Simulation summary

When Zr2SnS2Se4 (space group P3m1) is calculated with r²SCAN+D3(BJ), the conduction-band effective mass is 0.48 m₀.

We ran GGA-PBEsol on Ti2NbMoCo4Al4 (space group Cm) and found that its formation enthalpy is -0.34 eV per atom.

We ran GGA-PBEsol on CuC4N6 (space group P4_2/mnm) (remark: doubtful) and found that its volume is 16.1 A^3/atom.

When InAl3PAs3 (space group Pmm2) (-0.8% uniaxial strain along [001]) is calculated with GFN1-xTB (tight binding), the volume is 22.8 A^3/atom.

When La5AgS8 (space group I-4) is calculated with optB88-vdW, the volume is 23.9 A^3/atom.

When Sr3Ca3HfO8 (space group C2/m) is calculated with HSE, the shortest center-to-vertex distance in the Hf coordination polyhedron is 2.087 angstrom and the distance from Hf to its farthest first-shell neighbor is 2.122 angstrom.

We ran PET-OMAD-S (machine-learned potential) on Cd2PCl (space group R3m) and found that its K_0 is 33 GPa.

When 4H-germanium (space group P6_3/mmc) (+1.5% shear strain between [11-20] and [1-100]) is calculated with HSE, the calculated energy gap is 0.47 eV.

We ran GGA-PBEsol on Ca4MgTe5 (space group R-3m) (at 1.5 GPa) and found that its volume is 29.1 A^3/atom.

We ran HSE on CuCr4AlSe8 (space group F-43m) (-1% uniaxial strain along [110]) and found that its calculated energy gap is 0.91 eV.

When Hf4TiC5 (space group R-3m) is calculated with PET-OMat-S (machine-learned potential), the softest optical mode frequency at q = 0 (negative if unstable) is 80.84 1/cm.

We ran PET-OMAD-S (machine-learned potential) on Ta3W2Al6 (space group Cmmm) and found that its formation enthalpy is -0.09 eV per atom.

When CuZnGaSe3 (space group Cm) (Cm order with 57% unlike pairs) is calculated with r²SCAN, the formation enthalpy is -0.62 eV per atom.

We ran r²SCAN on PtO2F (space group C2221) and found that its softest optical mode frequency at q = 0 (negative if unstable) is 75.73 1/cm.

When LaAg3O4 (space group Pm-3n) is calculated with GGA-PBEsol (remark: without LO-TO splitting), the highest phonon wavenumber at q = 0 (without LO–TO splitting) is 456 1/cm.

When MgAg2MnO4 (space group P2/m) (-2.25% biaxial strain in the (001) plane) is calculated with r²SCAN, the largest atomic spin magnetic moment is 2.639 μB, the energy difference ΔE with respect to the unstrained lattice is 10.70 meV/atom and the average of the two in-plane principal stresses (tension taken as positive) is -6.770 GPa.

When TaTiPtSe6 (space group Cm) is calculated with rev-vdW-DF2 (remark: doubtful: this method may have relaxed the cell to another structure than the given one), the volume is 22.0 A^3/atom.

We ran GGA-PBEsol on MgAl2Se2Te2 (space group C2) and found that its formation enthalpy is -0.72 eV per atom.

We ran CHGNet 0.3.0 (machine-learned potential) on Ba3Zn2O5 (space group Immm) (remark: without LO-TO splitting) and found that its highest phonon wavenumber at q = 0 (without LO–TO splitting) is 418 1/cm.

We ran HSE on SrFe2S6 (space group P-31m) (remark: doubtful: it includes the strain energy of another functional's geometry) and found that its formation enthalpy is -0.17 eV per atom.

When ZrWSe4 (space group P2/m) is calculated with rVV10, the volume is 23.2 A^3/atom.

When Cu2Si3 (space group P-3m1) is calculated with PET-OMAD-S (machine-learned potential), the formation enthalpy is 0.16 eV per atom.

When Y6P3As2Bi (space group C2/m) is calculated with r²SCAN, the electronic DOS in a window of about ±0.4 eV centered on the Fermi energy is 0.106 states/eV per atom.

When CsPbCO3F (space group P-6m2) is calculated with HSE, the calculated E_g (direct) is 5.063 eV.